| Crystal | System | Method | Remark | Result |
|---|---|---|---|---|
| zinc-blende GeSi | Ni-for-Si substitution | hybrid DFT (HSE06) | a further charge may be stable; this method missed its lab check | q_max (stable charge states) 0.00 e |
| polar orthorhombic (Pca21) HfO2 with uncompensated vacancies on 3.12% of the O sites | (111) film at 0% biaxial strain, Hf32O62 cell, single domain, axis 1 the long one and 3 along the polarization as counted from fluorite | DFT (r2SCAN) | not checked against measurements | stiffness coefficient C11 387 GPa; stiffness coefficient C22 403 GPa; stiffness coefficient C33 381 GPa; stiffness coefficient C23 127 GPa; stiffness coefficient C13 111 GPa; stiffness coefficient C12 148 GPa |